[r²SCAN] HfTi in Cmcm: Hf 5d projected DOS at the Fermi level (states/eV per Hf atom) = 0.64, Ti 3d projected DOS at the Fermi level (states/eV per Ti atom) = 0.89
[r²SCAN] trigonal Ba3ScTe2O9 in P-3m1: Ba 5d projected DOS at the Fermi level (states/eV per Ba atom) = 0.003, Sc 3d projected DOS at the Fermi level (states/eV per Sc atom) = 0.11, Te 5s projected DOS at the Fermi level (states/eV per Te atom) = 0.23, Te 5p projected DOS at the Fermi level (states/eV per Te atom) = 0.062, O 2p projected DOS at the Fermi level (states/eV per O atom) = 0.10
[r²SCAN] SrNiIn6 in P4/mmm: Sr 4d projected DOS at the Fermi level (states/eV per Sr atom) = 0.29, Ni 3d projected DOS at the Fermi level (states/eV per Ni atom) = 0.33, In 5s projected DOS at the Fermi level (states/eV per In atom) = 0.054, In 5p projected DOS at the Fermi level (states/eV per In atom) = 0.27
[r²SCAN] hexagonal SrRh6As4 in P-6m2: Sr 4d projected DOS at the Fermi level (states/eV per Sr atom) = 0.19, Rh 4d projected DOS at the Fermi level (states/eV per Rh atom) = 0.61, As 4s projected DOS at the Fermi level (states/eV per As atom) = 0.025, As 4p projected DOS at the Fermi level (states/eV per As atom) = 0.27